According to HSE06, MgTiF6 (P-31c) (-3% uniaxial strain along [0001]) has a lattice parameter a of 5.058 Å, a c of 8.925 Å, a crystallographic density Dx of 3.127 g/cc, a mean NN distance of 1.883 Å, a d_min(Mg–first shell) of 1.990 Å and a longest Mg bond length in the first coordination shell of 1.990 Å.

At the r2SCAN+D3(BJ) level, Ag8CuSn3 (P3m1) (at 2 GPa) (remark: doubtful: the k-mesh, or the interpolation on it, may be too coarse) shows a lattice parameter a of 3.014 Å and a c of 28.09 Å.

According to r²SCAN, Cs4PtO4 (C2/m) has a lattice parameter a of 10.29 Å, a b-axis lattice constant of 6.713 Å, a c of 6.678 Å, a crystallographic density Dx of 5.974 g/cc, a mean NN distance of 2.392 Å and a conventional-cell β of 107.6 deg.

According to r²SCAN, AuCaGa6 (P4/mmm) (+1.5% biaxial strain in the (001) plane) has a lattice parameter a of 4.476 Å, a c of 7.888 Å, a crystallographic density Dx of 6.887 g/cc, a mean NN distance of 2.662 Å, a d_min(Ca–first shell) of 3.388 Å and a longest Ca bond length in the first coordination shell of 3.390 Å.

According to HSE06, FeOSe (P21/c) (-1.2% biaxial strain in the (100) plane) has a lattice parameter a of 5.356 Å, a b-axis lattice constant of 5.174 Å, a c of 5.286 Å, a crystallographic density Dx of 7.027 g/cc, a mean NN distance of 1.907 Å and a d_min(Se–first shell) of 1.843 Å.

According to r²SCAN, AlB2Ga2N5 (R3m) has a lattice parameter a of 2.944 Å, a c of 36.09 Å, a crystallographic density Dx of 4.745 g/cc, a mean NN distance of 1.698 Å, a d_min(N–first shell) of 1.499 Å and a longest N bond length in the first coordination shell of 1.932 Å.

According to HSE06, F4H2K3Sc (C2/m) has a lattice parameter a of 10.85 Å, a b-axis lattice constant of 6.271 Å, a c of 6.328 Å, a crystallographic density Dx of 2.206 g/cc, a mean NN distance of 2.210 Å and a conventional-cell β of 122.9 deg.

At the HSE06 level, BaAgPS4 (I-4) shows a lattice parameter a of 7.035 Å, a c of 8.477 Å, a crystallographic density Dx of 3.201 g/cc and a mean NN distance of 2.265 Å.

According to GGA-PBEsol, D019 Fe3Ga (+1% uniaxial strain along [0001]) has a lattice parameter a of 5.084 Å, a c of 4.154 Å, a crystallographic density Dx of 8.475 g/cc, a mean NN distance of 2.466 Å, a d_min(Fe–first shell) of 2.440 Å and a longest Fe bond length in the first coordination shell of 2.644 Å.

At the r²SCAN level, Ge3SeTe2 (P-3m1) shows a lattice parameter a of 4.144 Å, a c of 10.10 Å, a crystallographic density Dx of 6.103 g/cc and a mean NN distance of 2.906 Å.

At the r²SCAN level, Mo5Ni2 (C2/m) (at 3 GPa) shows a lattice parameter a of 12.38 Å, a b-axis lattice constant of 2.593 Å, a c of 6.706 Å, a crystallographic density Dx of 10.02 g/cc, a mean NN distance of 2.580 Å and a d_min(Mo–first shell) of 2.577 Å.

At the GGA-PBEsol level, FeMnNi3Pd2Pt (Pm) (at 3 GPa) shows a lattice parameter a of 4.526 Å, a b-axis lattice constant of 2.650 Å, a c of 8.515 Å, a crystallographic density Dx of 11.51 g/cc, a mean NN distance of 2.531 Å and a d_min(Fe–first shell) of 2.552 Å.